| crystal | space group | system | functional | remark | work function Φ [eV] | expt. |
|---|---|---|---|---|---|---|
| Ti$_{2}$Pd$_{3}$ | Cmcm, no. 63 | (0 0 1) face, 6.9 Å thick film | rev-vdW-DF2 | - | 4.30 | - |
| RuCuBC | Amm2, no. 38 | (0 1 0) face, 7.0 Å thick film | rev-vdW-DF2 | - | 5.09 | - |
| PtTe | R$\bar{3}$m, no. 166 | (11$\bar{2}$0) face, 7.9 Å thick film | LDA | - | 5.08 | - |
| Ti$_{3}$CN$_{2}$ | C2/m, no. 12 | (1 0 0) face, 13.5 Å thick film | LDA | - | 3.86 | - |
| PbSiGe2 | R3m | (11-20) surface, 12.7 Å film | LDA | - | 4.75 | - |
| tistarite (titanium(III) oxide) | - | (0001) face, 4.7 Å thick film | PBE | - | 3.33 | Ti2O3 (R-3c): work function 3.9 eV (single crystal, (10-12) face, UHV cleaved) |
| TiMoSi$_{4}$ | F222, no. 22 | (1 1 0) face, 6.0 Å thick film | PBEsol | - | 4.14 | - |
| PtCuAl$_{4}$ | P4/mmm, no. 123 | (1 0 1) face, 13.4 Å thick film | r2SCAN | - | 4.37 | - |
| TaW$_{2}$ | Fmmm, no. 69 | (0 0 1) face, 6.7 Å thick film | r2SCAN | - | 4.96 | - |
| AlNbN$_{2}$ | R$\bar{3}$m, no. 166 | (11$\bar{2}$0) face, 5.7 Å thick film | PBE | - | 3.89 | - |
| HfTiN | Cmmm, no. 65 | (0 1 0) face, 15.0 Å thick film | PBE | - | 3.54 | - |
| NbSnS$_{4}$ | - | 2D form | PBE | - | 5.63 | - |
| Li$_{2}$BaSi | Pmmn, no. 59 | (1 0 0) face, 7.0 Å thick film | PBE | doubtful | 3.12 | - |
| ZrTiSi4 | F222 | (110) surface, 4.3 Å film | LDA | - | 3.91 | - |
| CoNi2Si6 | Immm | (110) surface, 9.3 Å film | PBEsol | - | 4.98 | - |
| Zr$_{4}$C$_{3}$N | R$\bar{3}$m, no. 166 | (11$\bar{2}$0) face, 8.3 Å thick film | PBE | - | 3.32 | - |
| WTe2 | - | sheet | revPBE | - | 4.37 | - |
| TiRhCoAl | P4mm | (110) surface, 4.2 Å film | PBE | - | 4.55 | - |
| VCoSi | Pnma | (100) surface, 8.9 Å film | WC | - | 4.70 | - |
| LiPd2Cu | Fm-3m | (110) surface, 8.5 Å film | PBE | - | 4.46 | - |
| ZrTi$_{3}$Te$_{4}$P$_{2}$ | - | neutral titanium monovacancy (site 3 of 3) in a sheet, 20-atom supercell | PBE | doubtful | 4.85 | - |
| AlBP2 | Cm | (010) surface, 8.3 Å film | WC | - | 5.04 | - |
| TiCoCuAl | P4mm | (110) surface, 4.0 Å film | PBEsol | - | 4.35 | - |
| CdAg | P$\bar{6}$m2, no. 187 | (11$\bar{2}$0) face, 9.0 Å thick film | PBEsol | - | 4.15 | - |